When lanthanum on the zirconium site (La_Zr) in tetragonal ZrSiO4 (I41/amd, #141) (charge 0, spin 1/2, about C1 symmetry, nucleus: Si with 4 O at 1.59 to 1.65 Å, 1.65 Å from the atom with the most spin) is calculated with PBEsol on HSE06 geometries (remark: the defect's images may have set the spin's place; the isotropic part lacks core polarization), the ²⁹Si Fermi contact term is 18.9 MHz and the ²⁹Si anisotropic HFCC A_aniso (A∥ = A_iso + 2A_aniso) is -0.69 MHz. When an oxygen–carbon defect pair (O_C–C_Si) in 4H-SiC (4H polytype, charge +1, spin 1/2, on the hexagonal site of C and the quasi-cubic site of Si, about Cs symmetry, nucleus: Si with 4 C at 1.87 to 1.93 Å, 3.04 Å from the atom with the most spin, mean of 2 alike) is calculated with PBEsol on HSE06 geometries (remark: the isotropic part lacks core polarization), the ²⁹Si Fermi contact term is -13.5 MHz and the ²⁹Si anisotropic HFCC A_aniso (A∥ = A_iso + 2A_aniso) is -2.22 MHz. We ran PBEsol on HSE06 geometries on rhenium on the silicon site (Re_Si) in beta-Si3N4 (charge +2, spin 1/2, about Cs symmetry, nucleus: Si with 4 N at 1.71 to 1.77 Å, 3.05 Å from the atom with the most spin) (remark: the isotropic part lacks core polarization) and found that its ²⁹Si Fermi contact term is -39.7 MHz and its ²⁹Si anisotropic HFCC A_aniso (A∥ = A_iso + 2A_aniso) is -2.82 MHz. When an oxygen–fluorine defect pair (O_i–F_i) in zinc-blende Si0.5Ge0.5 (an ordered alloy, charge 0, spin 1/2, about Cs symmetry, nucleus: Si with 1 O at 1.62 Å, 1 F at 1.69 Å and 2 Ge at 2.37 Å, 2.85 Å from the atom with the most spin) is calculated with HSE06 hybrid DFT (remark: this charge is never the stable one; sensitive to the k-mesh; the isotropic part lacks core polarization), the ²⁹Si Fermi contact term is 11.9 MHz and the ²⁹Si anisotropic HFCC A_aniso (A∥ = A_iso + 2A_aniso) is -5.22 MHz. We ran PBEsol on HSE06 geometries on an oxygen–boron defect pair (O_N–B_Si) in sinoite (Si2N2O) (charge +1, spin 1/2, about C1 symmetry, nucleus: Si with 1 O at 1.60 Å and 3 N at 1.69 to 1.82 Å, 1.82 Å from the atom with the most spin) (remark: the isotropic part lacks core polarization) and found that its ²⁹Si Fermi contact term is 14.6 MHz and its ²⁹Si anisotropic HFCC A_aniso (A∥ = A_iso + 2A_aniso) is 0.14 MHz. When Hf on Si's site next to Zr on Si's site in alpha-quartz SiO2 (P3221) (charge +1, spin 1/2, about C1 symmetry, nucleus: Si with 4 O at 1.61 Å, 4.21 Å from the atom with the most spin) is calculated with DD-PBE0 on HSE06 geometries (remark: the isotropic part lacks core polarization), the ²⁹Si Fermi contact term is -0.71 MHz and the ²⁹Si anisotropic HFCC A_aniso (A∥ = A_iso + 2A_aniso) is -0.24 MHz. When a silicon–germanium defect pair (Si_Al–Ge_Al) in w-AlN (charge -1, spin 1/2, about Cs symmetry, nucleus: Si with 4 N at 1.68 to 1.81 Å, part of the defect, 3.47 Å from the atom with the most spin) is calculated with DD-PBE0 on HSE06 geometries (remark: this charge is never the stable one; the isotropic part lacks core polarization), the ²⁹Si Fermi contact term is 0.74 MHz and the ²⁹Si anisotropic HFCC A_aniso (A∥ = A_iso + 2A_aniso) is -1.16 MHz. We ran DD-PBE0 on HSE06 geometries on an indium–gold defect pair (In_Si–Au_Si) in diamond cubic Si (charge -1, spin 1/2, about Cs symmetry, nucleus: Si with 3 Si at 2.32 to 2.35 Å and 1 Au at 2.35 Å, 4.13 Å from the atom with the most spin) (remark: rough, as it's sensitive to the k-mesh; the isotropic part lacks core polarization) and found that its ²⁹Si Fermi contact term is 18.9 MHz and its ²⁹Si anisotropic HFCC A_aniso (A∥ = A_iso + 2A_aniso) is 0.86 MHz.